First-principles data

1. orthorhombic CoNiSi₂(010) in Pmc2₁, #26, 11.6 Å thin film: GGA-PBEsol work function Φ 4.19 eV
2. α-germanium telluride(112̄0), 10.4 Å thin film: HSE06@PBE electron affinity (EA) 4.07 eV [observed: GeTe (R3m): electron affinity 4.2 eV (2e+20 carriers per cm³, from Al-Al2O3-GeTe junction, tunnelling)]
3. orthorhombic Si (silicon) in Cmcm, #63: PET-OMat-S (machine-learned potential) maximum phonon frequency at Γ (simulation cell) 506.5 cm^-1
4. tetragonal SiGeC₂ in P4̄m2, #115: HSE calculated largest spacing between adjacent energy levels near the Fermi level 2.292 eV, calculated ε(lowest unoccupied) − ε(highest occupied) 2.292 eV
5. wurtzite cadmium oxide(112̄0), 7.3 Å thin film: r²SCAN+D4 ionisation energy 6.14 eV
6. rhombohedral SnGeSSe(112̄0) in R3m, #160, 8.0 Å thin film: PBE0@PBE calculated bandgap energy 2.07 eV
7. orthorhombic SiGe in Imm2, #44, neutral Si vacancy (V_Si) (site 3 of 5), 30-atom simulation cell, Si-rich chemical potentials: SevenNet-l3i5 (machine-learned potential) defect formation energy 1.82 eV
8. orthorhombic TiIr₂NbO₈ in Cmmm, #65, substitutional F on the O site (F_O) (next to 2 Ir and 1 Ti), substituted fraction x = 1/16: r²SCAN substitution energy -0.56 eV